Computed values

Formula, Space group, Case, Method, Result
Mg₃Hf₄Zr₂, No. 2, 2 GPa, HISS, density of states within about 0.2 eV of the Fermi energy 0.374 states/eV per atom
VCo3Al2, P4/mmm, on the lattice of VCo3Ga2, HSEsol, density of states within about 0.2 eV of the Fermi energy 0.373 states/eV per atom
CsCl-type PdAl, -, -, r²SCAN+rVV10, density of states within about 0.2 eV of the Fermi energy 0.297 states/eV per atom; mean carrier speed at the Fermi energy 10.48 10⁵ m/s; free-carrier plasma energy averaged over all directions 8.313 eV; direction-averaged resistivity scaling figure of merit (ρ_0λ) 8.032 10⁻¹⁶ Ω m²
Mo₂Ru, No. 139, -, r2SCAN meta-GGA, density of states within about 0.2 eV of the Fermi energy 1.124 states/eV per atom; mean carrier speed at the Fermi energy 4.475 10⁵ m/s
AgAl₃, No. 47, keeping the NiAl₃ lattice, DFT-LDA, density of states within about 0.2 eV of the Fermi energy 0.328 states/eV per atom; mean carrier speed at the Fermi energy 10.25 10⁵ m/s
CaNiZnSi2, I-4m2, -, DFT (PBEsol), density of states within about 0.2 eV of the Fermi energy 0.381 states/eV per atom; G_Hill 58.51 GPa; Young's modulus E in the Hill approximation 147.4 GPa; single-crystal elastic constant C11 179.1 GPa; single-crystal elastic constant C12 42.42 GPa; single-crystal elastic constant C13 72.54 GPa
LaZrCo₂Ga₂, No. 164, -, r2SCAN meta-GGA, density of states within about 0.2 eV of the Fermi energy 0.717 states/eV per atom
FeCuAl, No. 129, -, r2SCAN meta-GGA, density of states within about 0.2 eV of the Fermi energy 0.403 states/eV per atom; spin polarization ratio near the Fermi energy -26.03 %; maximum spin magnetic moment on a single atom 2.489 μB